r2SCAN+rVV10 run on monoclinic Rb2SiTeSe2 in #12 finished: rubidium 4p occupation number per atom = 6.0, normalized first moment of the occupied Rb 4p projected density of states about the VBM = -10.77 eV, silicon 3p occupation number per atom = 2.3, tellurium 5s occupation number per atom = 1.8, normalized first moment of the occupied Te 5s projected density of states about the VBM = -9.84 eV, tellurium 5p occupation number per atom = 4.8
r²SCAN run on Ca2PdIn3 in Pmm2 finished: palladium 4d occupation number per atom = 9.5, occupied Pd 4d band center relative to the Fermi level = -2.59 eV, indium 5s occupation number per atom = 1.3, occupied In 5s band center relative to the Fermi level = -5.62 eV, indium 5p occupation number per atom = 2.5, occupied In 5p band center relative to the Fermi level = -2.24 eV